Calculated properties

| compound | theory | remark | thermal conductivity (Allen-Feldman, 300 K) [W m-1 K-1] | thermal diffusivity at 300 K [mm²/s] |
|---|---|---|---|---|
| glassy 19Nb₂O₅·10.7BaO·70.2TeO₂ | r²SCAN+rVV10 | a learned potential made the glass; this method failed its lab check; its conductivities tend to be low | 0.537 | 0.267 |